Calculated properties

## the transition state in the aqueous cleavage of the Cd-Se bond of Cd(OH)(H2O)2-SeH (a cluster model of CdSe) by water, 3 further explicit waters, in pure water, hydrolysis; at this point: Cd-Se breaks
B3LYP-D4/C-PCM results
cadmium–selenium separation along the bond to the leaving group: 3.540 Å
unsigned wavenumber of the imaginary mode: 47 cm⁻¹